vdW-DF3-opt2 gives a sheet of CuBiSeTe a calculated widest gap near the Fermi level of 0.239 eV and a calculated gap between filled and empty levels of 0.239 eV.

r2SCAN meta-GGA predicts that rhombohedral Sc2ZnAl3 (R-3m) has a lattice constant a of 5.346 Å, a lattice constant c of 12.79 Å, a density of 3.719 g/cm³, a mean distance to the nearest neighbour of 2.781 Å and a mean distance from Sc to its 16 nearest neighbours of 3.144 Å.

rev-vdW-DF2 gives the (001) surface of CaMgS2 (Cmcm) (8.2 Å film) an ionization energy of 5.4 eV.

r2SCAN meta-GGA gives Mn2FeGe (F-43m) (remark: doubtful) a formation energy of 0.0 eV per atom.